Simulation summary

[r²SCAN] amorphous In-Ga-Zn oxide (In:Ga:Zn = 3:1:1), Ga atom (bonded to 4 O; 3.14 Å from the defect) at an O vacancy holding one H (charge +1; as H on metal; the missing O was bonded to 2 In and 2 Zn; nearest metals Zn at 1.8 Å, In at 2.2 Å, Zn at 2.6 Å, In at 3.1 Å and Ga at 3.1 Å) (remark: not checked against measurements; a learned potential made the glass; without the cell's charged background, about 0.2 eV higher per unit of positive charge; with the core hole its sign may differ): Ga 1s binding energy shift in the initial-state approximation, relative to the Ga mean in the pristine film = 0.07 eV, ΔE_B(Ga 1s, initial state) with respect to the same site in the defect-free cell = -0.07 eV